| crystal | space group | case | method | remark | result | experimental value |
|---|---|---|---|---|---|---|
| Si2CSn | Pmm2 | - | PET-OMAD-S (machine-learned potential) | - | shear modulus (Hill average) 28.58 GPa; Young's modulus (Hill average) 78.45 GPa; Poisson's ratio (Hill average) 0.372; Vickers hardness (empirical estimate) 4.315 GPa; longitudinal speed of sound in a polycrystal 5.614 km/s; transverse speed of sound in a polycrystal 2.530 km/s | - |
| cubic CsPbCl3 | Pm-3m | - | DFT (PBEsol) | - | density 4.192 g/cm³; mean distance to the nearest neighbour 3.039 Å; lattice constant a 5.613 Å; mean distance from the Cl site to its 2 nearest neighbours 2.807 Å | density = 4.168 g/cm³ (cubic perovskite, 323 K, X-ray density), a = 5.605 Å (perovskite, high-temperature form, above 47 C) |
| InGaS2 | P-6m2 | uniaxial [0001] strain of -3% | SevenNet-l3i5+D3(BJ) (machine-learned potential) | - | energy relative to the unstrained cell 3.495 meV/atom; uniaxial stress, positive in tension -1.607 GPa | - |
| anatase-type SnO2 | - | -3% [110] uniaxial strain, lateral dimensions fixed | HSE06@PBE | - | computed band gap 3.54 eV | SnO2 (P42/mnm): band gap = 3.6 eV (n-type) |
| Sr2TiRuO6 | I4/m | +0.5% biaxial strain in the (100) plane | DFT (PBE) | - | density of states within about 0.2 eV of the Fermi level 0.590 states/eV per atom; energy relative to the unstrained cell 0.510 meV/atom; mean in-plane stress, positive in tension 1.549 GPa | - |
| K3PdNiO4 | Cmcm | - | PBE+U | - | net magnetic moment 0.00 μB per atom | - |
| PtPdSi2 | P21/m | - | PW91 | - | computed band gap 0.00 eV | - |
| LiAg2Ge | Fm-3m | - | PBEsol+D3(BJ) | doubtful: it includes the strain energy of another functional's geometry | formation energy -0.17 eV per atom | - |